Simulation summary

1. Al1 Ni1 S2 in I-42d, Pt_Ni center, x_Pt = 25%: r2SCAN+SOC (remark: doubtful: the cells may differ in a second way, such as a distortion that only some of them made, so their differences needn't come from the stated change) average DOS within approximately ±0.4 eV of the Fermi level 0.252 states/eV per atom, largest on-site spin moment 1.033 μ_B
2. Co2 Ge2 Zr1 in Fmmm: hybrid DFT (HSE06) bulk modulus B 183 GPa
3. Cu1 La2 O6 Pd1, (11-20) film, ~8 Å thick, outermost O replaced by Se: DFT (r2SCAN) (remark: doubtful: a missing or small moment may come from starting with too little spin, or none) average DOS within approximately ±0.2 eV of the Fermi level 0.342 states/eV per atom
4. Si6 Ta2 Ti1 in C222: DFT-PBEsol average DOS within approximately ±0.4 eV of the Fermi level 0.272 states/eV per atom
5. Cr2 Ge1 Mn1 S6 in R3, neutral Cu_i center, simulation box of 30 atoms: HSE12 calculated maximum bandgap in the neighbourhood of the Fermi energy 0.317 eV, calculated energy separation between the highest filled and lowest empty states 0.000 eV, total magnetic moment per cell 31.98 μ_B, largest on-site spin moment 4.476 μ_B
6. Al1 Ca2 O6 Ta1(010) slab in P21/c, 10.8 Å thin film: hybrid DFT (HSE06) surface formation energy 1.50 J/m2
7. As5 B4 Ga1(100) slab in Imm2, 5.2 Å thin film: hybrid DFT (HSE06) calculated minimum direct energy gap 0.608 eV
8. Bi1 Br6 Hg1 Rb1 in P312, neutral F_i center, 27-atom simulation cell, with respect to the elemental phases: DFT (LDA) (remark: doubtful: it includes the strain energy of another functional's geometry) defect formation energy -1.26 eV
9. Cu4 Pt1(001) slab in I4/m, 5.5 Å thin film: SOGGA (remark: doubtful: the k-mesh, or the interpolation on it, may be too coarse) work function 4.96 eV
10. Ca1 Zn1 in Cmcm, neutral C_i center, Zn-rich limit, 24-atom supercell: WC (remark: doubtful: it includes the strain energy of another functional's geometry) defect formation energy 1.09 eV
11. AgCu3Al6 in P3m1, Hg substituting for Al (site 2 of 6), 1 in 18: DFT (LDA) (remark: doubtful: it includes the strain energy of another functional's geometry) substitutional energy 0.23 eV
12. LaPtGe3 in P2/m, (100) surface, 4.2 Å film: rev-vdW-DF2 work function 3.57 eV